First-principles data

OsBeSi (space group Fdd2)
functional: DFT (r2SCAN)
bulk modulus B: 256 GPa

Na₂AgSb₂ (space group #12)
functional: r2SCAN+rVV10
net spin moment: 0.00 Bohr magnetons per atom

RbSnF3 (space group Pnma)
functional: DFT (r2SCAN)
net spin moment: 0.00 Bohr magnetons per atom

YScO₂ (space group #166)
functional: DFT (r2SCAN)
E_f: -3.16 eV per atom

CdVO₃ (space group #63), temperature: 300
functional: r2SCAN+U
remark: without scattering by spins
lattice thermal conductivity along the most conductive direction at 300 K (BTE, r2SCAN+U): 5.33 W m-1 K-1
orientation-averaged κ_ph at 300 K with all elements monoisotopic (Boltzmann transport, r2SCAN with a Hubbard U correction): 3.41 W m-1 K-1
κ_ph,a (300 K, r2SCAN+U BTE): 2.67 W m-1 K-1
lattice thermal conductivity along the b axis at 300 K (BTE, r2SCAN+U): 2.20 W m-1 K-1
c-axis lattice thermal conductivity at 300 K from the Boltzmann transport equation with r2SCAN+U: 5.33 W m-1 K-1

Mg₃TeSe₂ (space group #44), temperature: 300
functional: Boltzmann equation in PET-MAD, on a structure that the potential relaxed and DFT didn't
directionally averaged lattice contribution to the thermal conductivity at 300 K (MLFF + BTE): 12.65 W m-1 K-1
BTE-calculated κ_latt in the direction of easiest heat flow at 300 K (ML interatomic potential): 14.37 W m-1 K-1
κ_L along the lowest-κ direction at 300 K (MLIP, BTE): 11.78 W m-1 K-1
κ_L anisotropy (max/min) at 300 K from the phonon BTE with an ML potential: 1.22
directionally averaged lattice thermal conductivity κ_L of the isotopically pure crystal at 300 K from the phonon BTE with an ML potential: 13.49 W m-1 K-1
mean relative phonon linewidth at 300 K (BTE, machine-learning potential): 0.64 %

ordered CdSe₀.₅S₀.₅ (space group #122)
functional: hybrid DFT (HSE06)
theoretical minimum direct band gap: 1.75 eV

PtSnS (space group #29)
functional: r2SCAN+rVV10 with the gap of HSE06, with independent particles
n_max at 1550 nm: 4.13

CsPt₂S₃ (space group #166), (0001) slab
functional: r2SCAN+rVV10
VBM depth below vacuum: 3.14 eV

PrSb₃S₆ (space group #11), (10-2) slab
functional: r2SCAN+rVV10
E_surf: 0.31 J/m²

Na₃Ba₂N (space group #164)
functional: DFT (r2SCAN)
average volume per atom: 37.2 Å^3/atom

TiNb₂O (space group #5)
functional: r2SCAN+rVV10
volumetric mass density: 7.30 g cm⁻³
cohesive energy of the solid: 6.71 eV per atom
D(E_F): 0.738 per eV per atom

Gd₂Ni₂O₇ (space group #227)
functional: DFT (r2SCAN)
average volume per atom: 11.1 Å^3/atom

Zr₂O (space group #141)
functional: DFT (r2SCAN)
E_f: -1.91 eV per atom

ZrMoGe₄ (space group #123)
functional: linear response in r2SCAN
EPC constant λ calculated with r2SCAN: 0.55

Li2FeRhO4 (space group Imma)
functional: r2SCAN+U
volumetric mass density: 5.32 g cm⁻³
signed distance to the hull of all other phases (positive above): 3 meV atom⁻¹

Cs15RbSn8Br12Cl36 (space group Pmm2)
functional: DFT (r2SCAN)
shear elastic modulus: 6 GPa
modulus of elasticity: 16 GPa

ordered Na₄Sr₀.₅Ca₀.₅Fe₃P₄O₁₆ (space group #2)
functional: r2SCAN+U, with HSE06's ε∞
max. Gamma-point phonon frequency (incl. LO/TO splitting): 1169 1/cm
1/ε_∞ − 1/ε_0: 0.269

Ta₄N₅ (space group #87)
functional: DFT (r2SCAN)
width of the transparency window above the lowest plasmon: 0.00 eV
hyperbolic bandwidth: 0.81 eV
chroma in the L*a*b* color space: 8
L*: 85
b* color value (+ yellow, − blue): 8
lowest principal plasma energy: 2.98 eV

Cu5ZnO8 (space group I-4m2)
functional: Boltzmann equation in the hybrid HSE06
remark: without scattering by spins
HSE06 anisotropy ratio (max/min) of the lattice thermal conductivity at 300 K: 1.3
HSE06 lattice thermal conductivity along the least conductive direction at 300 K: 9.01 W m-1 K-1
direction-averaged lattice thermal conductivity κ_lat at 300 K from the HSE06 phonon BTE: 10.87 W m-1 K-1

Be2PdS3 (space group P42/mmc)
functional: DFT (r2SCAN)
net spin moment: 0.00 Bohr magnetons per atom

Be₁₀O₇N₂ (space group #160), temperature: 300, grain: 20
functional: DFT (PBEsol)
largest eigenvalue of the κ_l tensor at 300 K (Peierls–Boltzmann equation, DFT-PBEsol): 132.73 W m-1 K-1
average κ_L at 300 K without isotope scattering (PBEsol, phonon BTE): 108.15 W m-1 K-1
proportion of heat-carrying phonon scattering caused by 4-phonon interactions at 300 K (Peierls-Boltzmann equation, DFT-PBEsol): 3.8 %
phonon mean free path at 50% cumulative lattice thermal conductivity at 300 K (BTE, PBEsol): 54.5 nm
κ_lat (a axis, 300 K, PBEsol BTE): 132.73 W m-1 K-1
lattice thermal conductivity along the b axis at 300 K from the Boltzmann transport equation with PBEsol: 132.73 W m-1 K-1

Na₄MoO₅ (space group #14)
functional: hybrid DFT (HSE06)
theoretical minimum direct band gap: 4.29 eV

Cs₆Cd₆Te₁₁ (space group #1), gap: HSE06, wavelength: 589, thickness: 500
functional: r2SCAN+rVV10 with independent particles and HSE06's gap
spread of the absorption onset energy E_onset between polarisations: 1.37 eV
α(589 nm): 1.89 per μm
photovoltaic efficiency limit for an absorber thickness of 500 nm: 22.2 %
ε_∞ (IPA): 5.76